First-principles data

[revPBE] C4HfY (Pmmm), biaxial ε_∥ = +1%, (001) plane: density of electronic states g(E) within roughly 0.2 eV on either side of the Fermi level = 0.203 states/eV per atom
[DFT (r2SCAN)] CCl4OSc4, 2D form: density of electronic states g(E) within roughly 0.2 eV on either side of the Fermi level = 0.314 states/eV per atom
[rSCAN] barium disilicide (I4/mmm): density of electronic states g(E) within roughly 0.2 eV on either side of the Fermi level = 0.359 states/eV per atom, ⟨v_F⟩ = 9.039 10⁵ m/s
[PW91] Br3CsTi (P63/mmc), biaxial ε_∥ = +2%, (0001) plane: density of electronic states g(E) within roughly 0.2 eV on either side of the Fermi level = 0.531 states/eV per atom, spin polarization around the Fermi energy = 79.81 %
[PBE+D3(BJ)] tin ditelluride (P-3m1): density of electronic states g(E) within roughly 0.2 eV on either side of the Fermi level = 0.537 states/eV per atom, ⟨v_F⟩ = 9.160 10⁵ m/s
[DFT (r2SCAN)] CS2Ti2 (I4/mmm), under 6 GPa (remark: doubtful): density of electronic states g(E) within roughly 0.2 eV on either side of the Fermi level = 0.253 states/eV per atom
[DFT (r2SCAN)] Co5Fe2 (I4/mmm): density of electronic states g(E) within roughly 0.2 eV on either side of the Fermi level = 0.767 states/eV per atom, spin polarization around the Fermi energy = -63.83 %, max. atomic spin moment m_s = 2.861 μ_B
[PBE+D3(BJ)] FMoSb (P-6m2): density of electronic states g(E) within roughly 0.2 eV on either side of the Fermi level = 0.787 states/eV per atom, spin polarization around the Fermi energy = 47.89 %, max. atomic spin moment m_s = 1.680 μ_B
[DFT (PBEsol)] MnP-type ZrTe (Pnma), -0.5% uniaxial strain along [100]: density of electronic states g(E) within roughly 0.2 eV on either side of the Fermi level = 0.419 states/eV per atom
[DFT (r2SCAN)] TaTiSi2 (Pmmm): density of electronic states g(E) within roughly 0.2 eV on either side of the Fermi level = 0.490 states/eV per atom, ⟨v_F⟩ = 5.508 10⁵ m/s
[DFT-LDA] N5Nb2Ti2Zr (R3m) (remark: doubtful): density of electronic states g(E) within roughly 0.2 eV on either side of the Fermi level = 0.393 states/eV per atom
[LAK] InO4Sb3Te2 (Amm2), under 8 GPa: density of electronic states g(E) within roughly 0.2 eV on either side of the Fermi level = 0.066 states/eV per atom
[DFT-LDA] C15 Al2Ca: density of electronic states g(E) within roughly 0.2 eV on either side of the Fermi level = 0.477 states/eV per atom
[GFN1-xTB (tight binding)] CGe2Si2 (R3m), biaxial ε_∥ = -3%, (0001) plane: density of electronic states g(E) within roughly 0.2 eV on either side of the Fermi level = 0.224 states/eV per atom, total energy per atom referenced to zero strain = 18.15 meV per atom, average in-plane stress (tensile positive) = -5.070 GPa
[AM05] B2 CoAl (Pm-3m): density of electronic states g(E) within roughly 0.2 eV on either side of the Fermi level = 0.495 states/eV per atom, ⟨v_F⟩ = 3.110 10⁵ m/s
[DFT (PBEsol)] CoMo2 (Fm-3m), under 10 GPa: density of electronic states g(E) within roughly 0.2 eV on either side of the Fermi level = 1.273 states/eV per atom, ⟨v_F⟩ = 3.397 10⁵ m/s